Simulation summary

When a Eu2Y(001) slab (I4/mmm) is calculated with r²SCAN+rVV10, the work function is 2.8 eV.
We ran r²SCAN on an Er2Au(112) slab (Pnma) and found that its work function is 3.5 eV.
When a Pt4Cu3Al(116) slab (I4/mmm) is calculated with r²SCAN, the work function is 5.0 eV.
When a Nb2CuSi2(100) slab (P4/mbm) is calculated with r²SCAN, the work function is 4.3 eV.
We ran r²SCAN on the (101) surface of Mg4In2N (I41/amd) and found that its work function is 3.4 eV.
When a TaVW(101) slab (P4/nmm) is calculated with r²SCAN, the work function is 4.2 eV.
We ran r²SCAN+D4 on the (0001) surface of 1T-HfTe2 (P-3m1) and found that its work function is 4.9 eV.
When a ditantalum nitride(221) slab (P42/mnm) is calculated with r²SCAN, the work function is 3.7 eV.
We ran r²SCAN on a CeIr3B2(11-21) slab (P6/mmm) and found that its work function is 4.2 eV.
We ran r²SCAN on a LaPtSi2(110) slab (Cmcm) and found that its work function is 2.9 eV.
When a Cd2InBi5(010) slab (Cm) is calculated with RPBE, the work function is 3.9 eV.
We ran r²SCAN on a Sc2SiTe(10-17) slab (R-3m) and found that its work function is 4.5 eV.
When a Si2Se(001) slab (Pmmn) is calculated with r²SCAN, the work function is 4.8 eV.
When a Dy5Ge3C(0001) slab (P63/mcm) is calculated with r²SCAN, the work function is 2.5 eV.
When an α-hafnium(10-13) slab is calculated with r²SCAN, the work function is 3.5 eV. In the lab, Hf (P63/mmc) shows a work function of 3.9 eV (commercially pure, 0.2-3% Zr).
When a PtAuAsS2(130) slab (Cmc21) is calculated with r²SCAN, the work function is 5.6 eV.